- La2NSeF in C2/m, (110) surface, 11.4 Å film: r²SCAN+SOC electron affinity 2.4 eV
- Sn2GeSiO8 in No. 44, (100) surface, 9.7 Å thick: MS-PBEl electron affinity 5.4 eV
- Zr4S5SeTe2 in No. 6, two-dimensional crystal, 1L nanosheet: HSE06+D3(BJ) (remark: doubtful: this k-mesh is coarse for a metal) electron affinity 4.9 eV
- chromia in No. 71, (010) surface, 5.8 Å thick: r2SCAN meta-GGA (remark: not the ground state) electron affinity 4.0 eV; vs experiment: Cr2O3 (R-3c): electron affinity = 3.93 eV
- RbNaTlBi, (11-20)-oriented film, film thickness ~11 Å, plane indexed on the ordered lattice: DFT-LDA electron affinity 2.6 eV
- CaMnF6 in No. 12, (010) surface, 8.6 Å thick: HSEsol electron affinity 6.0 eV
- ZrSn2Se6, sheet: MS1 electron affinity 5.7 eV
- B5PAs3Sb in No. 160, (11-20) surface, 6.8 Å thick: MS-PBEl electron affinity 4.6 eV
- PtSSe in No. 6, two-dimensional crystal, 1L nanosheet: r²SCAN+SOC electron affinity 4.4 eV
- Pd2TeSe2S in No. 4, (100) surface, 6.1 Å thick: HSE06 hybrid DFT (remark: doubtful: this k-mesh is coarse for a metal) electron affinity 4.0 eV
- Cu2HfS3 in No. 11, (100) surface, 18.1 Å thick: SOGGA electron affinity 4.3 eV
- KGaSe2 in C2/c, (001) surface, 10.7 Å film: SCAN+rVV10 electron affinity 2.7 eV
- Rb2CdSbH in No. 11, (010) surface, 4.7 Å thick: DFT (PBEsol) electron affinity 1.5 eV
- GaAlPAs in No. 156, (11-20) surface, 7.8 Å thick: MS2 electron affinity 3.9 eV
- Gd2S3 in Pnma, (001) surface, 22.6 Å film: HSE12 electron affinity 3.3 eV
- LiAgMoO4 in No. 82, (100) surface, 7.6 Å thick: HSE06 hybrid DFT electron affinity 3.6 eV
- ThCl4 in I41/a, (110) surface, 9.1 Å film: DFT (PBEsol) electron affinity 4.3 eV
- BaCuBSe3 in No. 12, (100) surface, 5.1 Å thick: DFT (PBEsol) electron affinity 3.1 eV
- MgV2O6 in C2/c, (001) surface, 8.1 Å film: r²SCAN+rVV10 electron affinity 5.5 eV
- SnTe2 in Pa-3, (110) surface, 7.9 Å film: HSE06 hybrid DFT (remark: doubtful: this k-mesh is coarse for a metal) electron affinity 4.3 eV
- Ga3PAs2 in No. 20, (110) surface, 15.9 Å thick: SCAN+rVV10 electron affinity 4.0 eV
- GaAl4As4Sb in I-4m2, (100) surface, 6.1 Å film: HSE06 hybrid DFT electron affinity 4.8 eV
- Cu2CdGeSSe3 in No. 8, (010) surface, 8.0 Å thick: AM05 electron affinity 4.2 eV
- InAlPSb in No. 156, (11-20) surface, 10.6 Å thick: HISS electron affinity 3.7 eV
- Y2GeCl2, two-dimensional crystal: r2SCAN meta-GGA electron affinity 4.0 eV
- Na2BaSiSe4 in I-42m, (100) surface, 7.4 Å film: r2SCAN meta-GGA electron affinity 3.3 eV
- Al2Si2O7, (010)-oriented film, film thickness ~12 Å, plane indexed on the ordered lattice: HSEsol electron affinity 2.4 eV
- AgZn2GaO4 in No. 121, (100) surface, 4.8 Å thick: DFT (PBEsol) electron affinity 5.6 eV
- In2Al2S3Se, two-dimensional crystal: DFT (PBEsol) (remark: doubtful) electron affinity 4.1 eV
- barium azide in No. 11, (010) surface, 6.5 Å thick: MS1 electron affinity 0.9 eV
- Ca2GaGeAs in No. 11, (010) surface, 4.1 Å thick: DFT (PBEsol) electron affinity 2.6 eV
- Cs4KAu5 in No. 123, (110) surface, 5.9 Å thick: r2SCAN meta-GGA electron affinity 1.9 eV